DFT results

orthorhombic barium lead zirconium oxide BaPbZr₂O₆ (#25) by vdW-DF (remark: doubtful) -> harmonic mean of the directional hole effective masses 1.711 m₀
tetragonal lead hafnium titanium oxide Pb₂HfTiO₆ (#99), +1.5% equibiaxial strain in (100), other strain components zero by r²SCAN -> harmonic mean of the directional hole effective masses 0.590 m₀, elastic strain energy 5.050 meV/atom, half-trace of the in-plane stress tensor (compression negative) 3.804 GPa
AgHgAsS3 (Cc) by GGA-PBE -> harmonic mean of the directional hole effective masses 0.973 m₀
BaAl2HfO6 (P4/mmm) by LDA (VWN) -> harmonic mean of the directional hole effective masses 2.172 m₀